First-principles data

With r²SCAN, we obtain for the (001) surface plane of La5Si3N9 (space group #64) (a half-occupied layer of La2N4 termination above Si, from the bulk band edges) a conduction band minimum below the vacuum level of 1.8 eV.
Calculations on the (100) surface plane of Y3Si2O8Cl (space group #62) (YO2 termination above 2 O, from the bulk band edges) with HSE06 yield a conduction band minimum below the vacuum level of 1.3 eV.